DFT results

When the (31$\bar{4}$4) twin boundary in hcp Ti is calculated with DFT-r2SCAN (remark: not checked against measurements; r2SCAN puts another bulk phase lower; may depend on the cell's size), the work of separation to the crystal's plain, relaxed faces is 3.35 J/m².